Simulation summary

* Re7Ir (Pmma): DFT-r2SCAN mean atomic volume 14.6 Å³/atom
* TlBi (Pm$\bar{3}$m, no. 221): DFT-r2SCAN mean atomic volume 30.8 Å³/atom
* Ag$_2$HgP$_8$ (P2$_1$/c, no. 14), temperature: 300, bands: hse06, carriers: holes, doping: 19: perturbation theory (r2SCAN) high-frequency dielectric constant used as input to AMSET 12.4
* Zr$_6$WRe$_2$ (Cmcm, no. 63): revTPSS crystal density 10.46 g/cm³, DOS at E$_F$ 0.90 per eV per atom
* CaC$_2$ (Pa$\bar{3}$, no. 205): r2SCAN with the gap of HSE06, with independent particles Im(ñ) of the film at 193 nm 1.22, 193 nm refractive index (RI) of the film 2.56
* Hg2PoF5 (P41212): DFT-r2SCAN reflectance contrast between polarisations at 633 nm 65 points
* Bi$_2$Ti$_2$O$_7$ (P3$_2$, no. 145): r2SCANh (remark: without LO-TO splitting) ω$_{max}$(Γ) 810 cm-1
* Bi2S3 (R-3m): r2SCAN+D4 formation energy -0.42 eV/atom; vs experiment: Bi2S3 (Pnma): formation enthalpy = -143 kJ/mol (298 K)
* Zn2GeO4 (Pmn21): DFT-r2SCAN magnetization M 0.00 μ_B/atom
* In4GaN5 (Cmc21): r2SCAN+rVV10 crystal density 6.85 g/cm³, E$_{compound}$ − E$_{competing}$ phases 15 meV/atom, cohesive energy per atom 3.99 eV/atom
* KUS2 (R-3m): DFT-PBEsol f-electron excitation energy to the unoccupied bands in the Hubbard-I approximation 0.9 eV
* Al$_3$Zr$_{10}$N$_{16}$ (R$\bar{3}$m, no. 166): DFT-r2SCAN optical transmission window width above the lowest-energy plasmon 0.44 eV, photon-energy span of the hyperbolic band 0.12 eV, metric chroma (C*) 5, lightness index L* 57, color coordinate a* 2, b* (yellowness/blueness) -4